Calculated properties

- ZnTe in F-43m, Mg on Zn's site, neutral: DFT-PBEsol on-site IFC of Mg (isotropic) 5.6 eV/Å²